First-principles data

Formula & Space group & Case & Theory & Remark & Result \\
\hline
Ga$_{3}$Co$_{5}$ & P4/mmm, tetragonal & - & r²SCAN & the magnetic order is undecided & magnetic moment per atom 0.74 μ_B/atom \\
Au$_{2}$K & Fd$\bar{3}$m, cubic & non-spin-polarized & r²SCAN & - & crystallographic density D$_{x}$ 10.68 g/cm³; E$_{coh}$ 2.89 eV/atom; density of states at the Fermi level 0.278 per eV per atom \\